DFT results

KBa3Mn6Ga2As8 [P-3m1]
functional: r2SCAN
bulk elastic modulus: 49 GPa